First-principles data

Ag3Cu3Sn2 intermetallic [Pm] | PBEsol | DOS within ~0.2 eV of EF: 0.280 states/eV per atom
lithium arsenide (LiAs) [P63/mmc] | PBE (remark: doubtful) | DOS within ~0.2 eV of EF: 0.395 states/eV per atom
Ti2W5 intermetallic [Fmmm], under uniaxial strain of -1% in the [100] direction | PBE | DOS within ~0.2 eV of EF: 0.840 states/eV per atom
TiVSe2Te2, sheet, strained -2% along both in-plane axes | LDA | DOS within ~0.2 eV of EF: 0.757 states/eV per atom | spin polarization near EF: 21.19 % | max. atomic spin moment ms: 0.532 Bohr magnetons